Simulation summary

La4CoSb (P21/m); DFT (r2SCAN); electron occupation of the 5s subshell per antimony atom 1.5; normalized first moment of the occupied Sb 5s projected density of states about EF -9.34 eV; electron occupation of the 5p subshell per antimony atom 3.7; normalized first moment of the occupied Sb 5p projected density of states about EF -2.64 eV
Pt₇Si₂Sr₃ (R-3m); DFT (r2SCAN); electron occupation of the 5d subshell per platinum atom 9.1; normalized first moment of the occupied Pt 5d projected density of states about EF -3.70 eV; electron occupation of the 3p subshell per silicon atom 2.9; normalized first moment of the occupied Si 3p projected density of states about EF -5.12 eV
YZnIn (P-6m2); DFT (r2SCAN); electron occupation of the 5p subshell per indium atom 2.8; normalized first moment of the occupied In 5p projected density of states about EF -2.40 eV
SbCl5 (P63/mmc); r²SCAN+rVV10; electron occupation of the 5s subshell per antimony atom 1.3; centre of gravity of the occupied Sb 5s states with respect to the top of the valence band -10.30 eV; electron occupation of the 5p subshell per antimony atom 2.1; electron occupation of the 3p subshell per chlorine atom 5.3; centre of gravity of the occupied Cl 3p states with respect to the top of the valence band -1.41 eV
BiClMnS₂ (Pnma); DFT (r2SCAN); electron occupation of the 6s subshell per bismuth atom 1.9; centre of gravity of the occupied Bi 6s states with respect to the top of the valence band -10.31 eV; electron occupation of the 6p subshell per bismuth atom 2.2; electron occupation of the 3d subshell per manganese atom 5.3; centre of gravity of the occupied Mn 3d states with respect to the top of the valence band -2.54 eV; electron occupation of the 3p subshell per sulfur atom 4.8
As₂O₇Tl₄ (P-3m1); DFT (r2SCAN); electron occupation of the 4p subshell per arsenic atom 1.2; centre of gravity of the occupied As 4p states with respect to the top of the valence band -4.89 eV; electron occupation of the 2p subshell per oxygen atom 4.9; centre of gravity of the occupied O 2p states with respect to the top of the valence band -2.62 eV
NS₂Se₃Y₆ (C2/m); DFT (r2SCAN); electron occupation of the 4d subshell per yttrium atom 1.9; normalized first moment of the occupied Y 4d projected density of states about EF -3.37 eV; electron occupation of the 2p subshell per nitrogen atom 4.1; normalized first moment of the occupied N 2p projected density of states about EF -4.07 eV; electron occupation of the 4p subshell per selenium atom 4.7; normalized first moment of the occupied Se 4p projected density of states about EF -4.66 eV
ClMn₂O₄P (Pna2₁); r²SCAN+U; electron occupation of the 3p subshell per chlorine atom 5.7; centre of gravity of the occupied Cl 3p states with respect to the top of the valence band -2.48 eV
Ag₂InSc₂ (P4/mbm); DFT (r2SCAN); electron occupation of the 3d subshell per scandium atom 1.8; normalized first moment of the occupied Sc 3d projected density of states about EF -1.76 eV; electron occupation of the 4d subshell per silver atom 9.7; normalized first moment of the occupied Ag 4d projected density of states about EF -5.58 eV; electron occupation of the 5s subshell per indium atom 1.3; normalized first moment of the occupied In 5s projected density of states about EF -5.71 eV
GaMo (P4/nmm); DFT (r2SCAN); electron occupation of the 4d subshell per molybdenum atom 5.3; normalized first moment of the occupied Mo 4d projected density of states about EF -2.36 eV; electron occupation of the 4s subshell per gallium atom 1.0; normalized first moment of the occupied Ga 4s projected density of states about EF -6.69 eV; electron occupation of the 4p subshell per gallium atom 2.1; normalized first moment of the occupied Ga 4p projected density of states about EF -3.71 eV
Cs₂I₅Li₂Na (C2/m); r²SCAN+rVV10; electron occupation of the 5p subshell per cesium atom 6.0; centre of gravity of the occupied Cs 5p states with respect to the top of the valence band -7.08 eV; electron occupation of the 5p subshell per iodine atom 5.7; centre of gravity of the occupied I 5p states with respect to the top of the valence band -0.91 eV
Ag₂CaSn₃ (Immm); DFT (r2SCAN); electron occupation of the 4d subshell per silver atom 9.8; normalized first moment of the occupied Ag 4d projected density of states about EF -5.22 eV; electron occupation of the 5s subshell per tin atom 1.7; normalized first moment of the occupied Sn 5s projected density of states about EF -7.13 eV; electron occupation of the 5p subshell per tin atom 2.9; normalized first moment of the occupied Sn 5p projected density of states about EF -2.96 eV